First-principles data

dioxovanadium(V) chloride (space group Pnma) was studied in r2SCAN+rVV10, where its formation energy equals -2.17 eV/atom. In the lab, VO2Cl (phase not stated) shows a formation enthalpy of -776.6 kJ/mol (298 K). The (001) face of zirconium tritelluride (space group P2_1/m) was studied in r2SCAN+rVV10, where its surface energy equals 0.20 J/m2. Within r2SCAN meta-GGA, Pt2LaNaO6 (space group Pmn2_1) is found to have a magnetic moment of 0.00 μB/atom. Cu3NiDy2Si4 (space group P-4m2) was studied in r2SCAN meta-GGA (remark: 4f moments left out), where its magnetic moment equals 0.00 μB/atom. Within r2SCAN meta-GGA, SrLaC4 (space group I41/amd) is found to have a volume of 17.8 Å³/atom. AuAl5S8 (space group F-43m) was studied in r2SCANh, where its formation energy equals -1.11 eV/atom. AlBe4Cu (space group F-43m) was studied in r2SCAN meta-GGA, where its shear modulus equals 118 GPa and its Young's modulus equals 273 GPa. NbLiO2F2 (space group Pc) was studied in r2SCANh, where its calculated band gap equals 4.63 eV. Ga5Mg5SrBa4Na5Se20 (space group P1) was studied in r2SCAN meta-GGA, where its magnetic moment equals 0.00 μB/atom. CoAlB4 (space group Cmmm) was studied in r2SCAN meta-GGA, where its bulk modulus equals 214 GPa. Co5Hf (space group P6/mmm) was studied in r2SCAN meta-GGA, where its largest atomic moment equals 1.83 μB, its magnetisation equals 1.15 T, its size of the spin polarisation at Fermi level equals 61 % and its lead of parallel spins over the best other order equals 119 meV per magnetic atom. SnAl4In4SiTe8 (space group P-4) (temperature: 600, bands: hse06, carriers: electrons, doping: 19) was studied in strained cells' levels (r2SCAN, without spin-orbit coupling), where its electrons' deformation potential equals 2.5 eV. The (112) face of VCu2AgSe4 (space group P-42m) was studied in r2SCAN meta-GGA (remark: may be polar), where its surface energy equals 0.55 J/m2. Within HSE06 hybrid DFT, CaKSiS3 (space group C2/m) is found to have a magnetic moment of 0.00 μB/atom. SnPdMg (space group F-43m) was studied in a learned potential, where its height above the crystal of the lowest other structure that a search finds, as a learned potential, and not DFT, relaxes both equals -3 meV per atom. Pd2AuBe3 (space group P-3m1) was studied in r2SCAN meta-GGA, where its volume equals 11.7 Å³/atom. Within r2SCAN+D3, Bi2Rh (space group Fm-3m) is found to have a formation energy of -0.14 eV/atom. Co2V3PN (space group Fd-3m) was studied in DFT (PBEsol), where its bulk modulus equals 291 GPa. Li2TiO3 (space group C2/c) was studied in r2SCAN+U, where its volume equals 8.6 Å³/atom. Within r2SCAN meta-GGA, PtPd2Cu3O6 (space group Pmna) (temperature: 300) is found to have a share of the heat-carrying phonons' scattering that is by four-phonon collisions at 300 K by the Boltzmann equation in r2SCAN of 9.5 %, a free path beyond which half of the heat is carried at 300 K by the Boltzmann equation in r2SCAN of 203.9 nm and a rise in the lattice thermal conductivity in r2SCAN at 300 K with one isotope of each element of 4.5 %. Within r2SCAN+rVV10, chalcopyrite copper gallium disulfide is found to have a calculated least direct gap of 1.26 eV. Experimentally, it has a band gap of 2.43 eV (chalcopyrite, direct). Within r2SCAN+rVV10, AlBe2MgAgTe5 (space group C2) is found to have a volume of 27.5 Å³/atom. CaTl2 (space group P63/mmc) was studied in r2SCAN meta-GGA, where its magnetic moment equals 0.00 μB/atom. OsRu3Si4 (space group Im-3m) was studied in DFT (PBEsol), where its formation energy equals -0.64 eV/atom. Within r2SCAN+rVV10, the (102) face of PbTe3 (space group P4/mmm) is found to have a surface energy of 0.30 J/m2. Within HSE06 hybrid DFT, Ir2SnSrO6 (space group C2/m) (temperature: 300) is found to have a lattice thermal conductivity in its best direction at 300 K by the Boltzmann equation in HSE06 of 18.08 W/(m K), a mean lattice thermal conductivity with one isotope of each element at 300 K by the Boltzmann equation in HSE06 of 12.48 W/(m K), a share of the heat-carrying phonons' scattering that is by four-phonon collisions at 300 K by the Boltzmann equation in HSE06 of 9.4 %, a free path beyond which half of the heat is carried at 300 K by the Boltzmann equation in HSE06 of 30.1 nm, a lattice thermal conductivity along a at 300 K by the Boltzmann equation in HSE06 of 18.07 W/(m K) and a lattice thermal conductivity along b at 300 K by the Boltzmann equation in HSE06 of 15.74 W/(m K). GaAlSi2As2 (space group P63mc) was studied in r2SCAN+rVV10, where its electron mass in the lightest direction equals 0.28 mₑ, its electron mass in the heaviest direction equals 1.11 mₑ, its electrons' distance to the next band at their edge equals 0.10 eV, its electrons' least distance to the next band, among the states near their edge equals 0.00 eV, its distance from the electrons' edge to the other spin's equals 0.00 eV and its hole mass in the lightest direction equals 0.58 mₑ. Within r2SCAN meta-GGA, the (111) face of InPbCaNaSe4 (space group C2/c) is found to have a surface energy of 0.28 J/m2. CuPt2Ra2 (space group Immm) was studied in DFT (PBEsol), where its shear modulus equals 24 GPa and its Young's modulus equals 65 GPa. Sn6Ag3Ir5Ta2Zr6Ge2 (space group I-43m) was studied in HSEsol, where its calculated band gap with spin-orbit coupling equals 1.03 eV and its energy above competing phases equals 71 meV/atom. Gd2O3 (space group Ia-3) was studied in r2SCAN meta-GGA, where its density equals 7.64 g/cm³, its energy above competing phases equals -473 meV/atom and its cohesive energy equals 7.03 eV/atom. Experimentally, Gd2O3 (Ia-3) has a density of 7.41 g/cm³ (cubic). Within HSE06 hybrid DFT, hafnium tungstate (space group P-3m1) is found to have a calculated least direct gap of 5.40 eV, a density of 5.81 g/cm³ and an energy above competing phases of 11 meV/atom.